{"compound": "MoSbF", "space_group": "P-6m2, hexagonal", "method": "PBE+D3(BJ)", "enthalpy of formation [eV atom⁻¹]": -0.4}
{"compound": "half-Heusler TiPtSn", "space_group": "F-43m", "system": "+3% biaxial strain in the (001) plane", "method": "CHGNet 0.3.0 (machine-learned potential)", "total energy per atom referenced to zero strain [meV/atom]": 7.050, "avg. in-plane stress (+ = tension) [GPa]": 2.220}
{"compound": "YSc2In2N5", "space_group": "I4mm, tetragonal", "method": "DFT (r2SCAN)", "cell parameter a [angstrom]": 3.300, "c-axis lattice parameter [angstrom]": 23.27, "calculated density [g/cc]": 6.273, "mean distance to the closest neighbouring atom [angstrom]": 2.275}
{"compound": "Li4MnCo3O8", "space_group": "C2/m, monoclinic", "method": "hybrid DFT (HSE06)", "highest spin magnetic moment among all atomic sites [Bohr magnetons]": 3.325}